Calculated properties

When Ga on Si's site next to interstitial Co in diamond cubic Si (Fd-3m) (charge 0, spin 1, about C3v symmetry, nucleus: Co with 1 Ga at 2.43 Å and 9 Si at 2.45 to 2.76 Å, part of the defect and with the most spin) is calculated with PBEsol on HSE06 geometries, the atomic spin population (Voronoi partitioning) is 1.311 electrons. When a C atom (bonded to 2 H, C and Al; one of 3 alike) of intact adsorbed AlEt3 on (0001) surface of β-Si₃N₄ with 6.0 F/nm² and 6.0 NH/nm² (at a coverage of 0.67/nm²) is calculated with HSE06 ΔSCF on r²SCAN+rVV10 geometries (remark: its lab check passed, but had no case like this; at best metastable, as a reacted form is lower), the C 1s BE (vs. E_vac of the adsorbate-free surface, one-point calibration to experiment) is 288.23 eV. We ran r²SCAN + T-matrix on Br on O's site in ZnInGaO4 (R3m) (ordered model, (1 Ga + 3 Zn)-coordinated O site, charge +1) (remark: not checked against measurements; the defect's scattering is probably a little low; a charged defect's resonance can depend on the cell's size; the real, disordered material conducts heat much less well) and found that its lowest resonant phonon-scattering frequency, sharp or broad, from the scattering phase shifts is 2.1 THz. We ran rev-vdW-DF2 on Sb substituting for Si at the coincidence interface of Si-terminated CoSi2(111) with two sheets of graphene (one solute atom per 1.10 nm², matched at 3:7 surface cells, rotated by 10.9°, graphene strained by 0.1% and 0.1%) (remark: the same calculation in r2SCAN missed its lab check; an idealized interface, with no sites tried inside the graphene) and found that its per-solute change in Griffith work of fracture with the solute retained on the graphene surface (Rice-Wang theory, negative if embrittling) is 4.51 eV. We ran RPBE//rev-vdW-DF2 on O* on Mo(321) with 2.7 pre-adsorbed CH₂CHCH₂* per nm² (cell cross-section 1.11 nm^2) (remark: the same calculation in rev-vdW-DF2 missed its lab check on clean surfaces) and found that its formation energy with H₂O(g) and H₂(g) as reference states is -1.25 eV and its adsorption energy penalty vs. the clean surface (positive = weaker binding) is 0.17 eV. We ran PBEsol on HSE06 geometries on Sc_Ga–Fᵢ in GaN (charge 0, spin 1/2, about Cs symmetry, nucleus: Ga with 4 N at 1.89 to 1.96 Å, 1.89 Å from the atom with the most spin) (remark: this charge is never the stable one; the isotropic part lacks core polarization) and found that its ⁶⁹Ga isotropic hyperfine coupling is -84.5 MHz and its axial hyperfine coupling constant b of ⁶⁹Ga (with A∥ = a + 2b) is 2.60 MHz. When the band of the Si-O stretch of OH bonded to Si (mixed with the bend of OH bonded to Si; motion of the slab's own bonds; the higher in wavenumber of 2 such; one mode per cell) at the reacting site after the step O-H* + SiMe3(OMe) → O-SiMe2(OMe)* + CH4 on amorphous SiO2 with 4.1 OH per nm² (1.5 nm² cell) is calculated with PBEsol (remark: not checked against measurements; one small patch, and a learned potential made the glass; the product may have lower forms; rough, from few k-points), the absolute IR intensity A per cell (E ∥ surface, both directions summed) is 9.2 km/mol. We ran rev-vdW-DF2 on C49-TiSi₂(021), Si termination, with O in a subsurface interstitial site (axes a < c < b, the most weakly bound atom of an adsorbed layer of 9.8 O atoms/nm² (8 per cell), with the others left on the surface, most stable site up to 2.37 Å deep) (remark: the real surface would probably be partly covered by its own adatoms; the layer reconstructs the surface, and other reconstructions may be lower; a whole plane shifted sideways, so it may depend on the slab's size; metastable, as a structure with another adatom moved lies over 1 eV lower) and found that its lowest of the three vibrational frequencies of O (host atoms fixed) is 351 cm^-1, its O vibrational frequency (second highest of three modes, frozen lattice) is 431 cm^-1 and its highest of the three O normal-mode frequencies in a rigid host is 703 cm^-1. We ran r²SCAN+rVV10//rev-vdW-DF2 on the surface reaction SiHF₃_ads → SiHF₂_ads + F_ads on Ti₅Si₃(0001), Si/Ti termination (remark: the same calculation in rev-vdW-DF2 missed its lab check; run without spin, with rev-vdW-DF2's change with spin added; the program warned about an electronic state; the barrier may be too low, as DFT didn't follow the whole path; it probably has a faster way to split) and found that its energy barrier for the surface reaction from the adsorbed initial state is 0.31 eV and its apparent activation energy relative to the gas-phase reactant is -1.79 eV. When an isolated slab with 6 metal-atom layers built from bulk ferroelectric Pca21 ZrO₂ in the (001) orientation (polar axis c, 1×2 cell, with 2 × (OH⁻ added on the positive face and H⁺ added on the negative face), doped with 1 N for O and 1 F for O per 53 Å² cell, dopants in the middle layers) is calculated with PBEsol on r²SCAN+rVV10 geometries (remark: not checked against measurements), the solution energy of N taking up HF and NH₃ and giving off H₂O is 1.551 eV per N. We ran RPBE//rev-vdW-DF2 on the reaction Ru(PhEt)* + O* → Ru* + cyclo[C(CH2CH3)CH(O)CHCHCHCH]* on Ru(10-11) (PhEt: ethylbenzene) (remark: this method puts whole depositions too far uphill) and found that its reaction energy relative to isolated adsorbed species, without coadsorbate interactions is 1.56 eV. We ran PW6B95-D3(BJ)//ωB97X-D3(BJ) on vapor-phase H₂S addition to OsO₄ producing OsO₃(OH)(SH) (remark: not checked against measurements) and found that its 298 K reaction enthalpy is 46.0 kJ/mol. When the band of the rock of CH3 bonded to Pt (6 modes per cell) at the reacting site after the step Pt(MeCp)Me3 → C9H15Pt* + H* (Pt(MeCp)Me3 dissociates at a C-H bond of the ring's methyl) on Ir(111) with no preadsorbed species (supercell cross-section 1.0 nm²) is calculated with PBEsol (remark: not checked against measurements; the product may have lower forms), the per-cell infrared absorption intensity for light polarized normal to the surface is 17 km/mol. When a regular Si-O bond near the interface of amorphous SiO2 on β-Ga2O3(-201) (1.7 Å into the amorphous SiO2 from interface 1, total charge 0, reaction: Si-O + H2 → Si-H + H-O) is calculated with HISS (remark: one path at one site in one model; the bonds that change differ from those named; an end point may not be fully relaxed; not checked against measurements), the final-state energy on the reaction path, measured from the unreacted neutral site and isolated H₂ is 0.17 eV. When N2H4 adsorbed on amorphous HfO2 with 6.7 F per nm² (coverage 0.84 per nm², intact) is calculated with HSE06-D3//r²SCAN+rVV10 (remark: not checked against measurements; one small patch, and a learned potential made the glass; the surface is metastable, as it has a lower form; a bond of the surface opens), the Ead (negative values indicate attraction to the surface) is -1.77 eV. We ran r2SCAN on interstitial C at the Si-terminated CoSi₂(111)–N-terminated WC-type TaN(0001) coincidence boundary (area per solute 0.86 nm², supercell with 7:12 surface cells, rotation angle 10.9°, in-plane strains in TaN of -2.2% and -2.2%) (remark: not checked against measurements; an idealized interface, with no sites tried inside the TaN; it's nearly two separate defects in one place; a lower structure may exist; the clean interface may be only metastable; a lower, rearranged form isn't counted; the conductor would break within itself first; the fracture surfaces are metastable) and found that its free-surface segregation energy from its most stable form, which pushes one Co off its site into an interstice, in bulk CoSi2 (negative if bound) (solute on the CoSi2 fracture surface) is -1.10 eV. We ran LAK on r²SCAN geometries on a Zn atom (bonded to 4 O; 3.96 Å from the defect) at interstitial H (charge -1; as H on metal; nearest metals Zn at 1.6 Å, Zn at 1.7 Å, Zn at 2.5 Å, Zn at 3.0 Å and Ga at 3.0 Å) in a-GaZnO (Ga:Zn = 1:5) (remark: such values missed their lab check; a learned potential made the glass; usually not the lowest form at this charge; includes a lasting rearrangement of the glass) and found that its ⁶⁷Zn NMR quadrupolar coupling parameter C_Q is 37.6 MHz. We ran r2SCAN on an O atom (bonded to 3 In and 1 Ga at 2.00 to 2.22 Å) in amorphous In-Ga oxide (In:Ga = 2:1) (defect-free, quenched sample 5) (remark: such values missed their lab check; a learned potential made the glass) and found that its ¹⁷O quadrupole coupling constant (C_Q) is -2.06 MHz and its EFG asymmetry parameter η is 0.21. When Mn_La in A-type La₂O₃ (charge -1, spin 5/2, about C3v symmetry, nucleus: La with 7 O at 2.33 to 2.79 Å, 3.42 Å from the atom with the most spin, mean of 3 alike) is calculated with PBEsol on HSE06 geometries, the atomic spin population (Voronoi partitioning) is 0.005 electrons. We ran one-shot HSE06 on r²SCAN+rVV10 orbitals and geometries on an isolated slab with 6 metal-atom layers built from bulk ferroelectric Pca21 Hf₀.₅Zr₀.₅O₂ in the (111) orientation (polar axis c, Hf and Zr in alternate planes, with 1 × (OH⁻ added on the positive face and H⁺ added on the negative face), doped with 1 Ge for Hf per 45 Å² cell, dopants in the outermost cation layer at the polarization's positive face) (remark: not checked against measurements) and found that its Ge dissolution energy from rutile-phase GeO₂, with monoclinic HfO₂ as by-product is 0.309 eV per Ge. When Crᵢ in alpha-CaF₂ is calculated with r²SCAN with HSE06 band edges (remark: a lower state may be missing; less sure for a partly filled d or f shell; a charge may not be stable; an unsure finite-size correction; the host's gap may be too narrow), the (-4/-3) charge transition level above the VBM is 9.34 eV and the (-4/-3) charge transition level below the CBM is 0.10 eV. We ran r2SCAN on Sb_Ti in a-TiSi (site average) (remark: not checked against measurements; a learned potential made the glass) and found that its formation energy of the substitutional atom, bulk Sb and Ti references is 2.26 eV. When La-doped m-HfO₂ (P21/c), 6.25 cat% La, with 1.56% compensating O vacancies (on a (001) polar-phase template at +1% epitaxial strain, in its own energetically favored orientation, one Hf₃₀La₂O₆₃ quasirandom configuration) is calculated with HSE06 on r²SCAN+rVV10 geometries (remark: not checked against measurements), the energy of the highest filled state with respect to the polar Pca2_1 film's, with the anions as the alignment reference is -0.02 eV and the ΔE_CBM vs polar Pca21 film (anion alignment) is 0.13 eV. We ran G0W0@ωB97X-D3(BJ)//ωB97X-D3(BJ) on gaseous WO2Cl (name: chlorodioxotungsten) (remark: not checked against measurements) and found that its binding energy of occupied level 7 counted down from the HOMO, degenerate levels counted once is 13.7 eV, its binding energy of occupied level 8 counted down from the HOMO, degenerate levels counted once is 13.8 eV, its binding energy of occupied level 9 counted down from the HOMO, degenerate levels counted once is 14.0 eV, its binding energy of occupied level 10 counted down from the HOMO, degenerate levels counted once is 14.6 eV, its binding energy of occupied level 11 counted down from the HOMO, degenerate levels counted once is 14.7 eV and its binding energy of occupied level 12 counted down from the HOMO, degenerate levels counted once is 15.2 eV.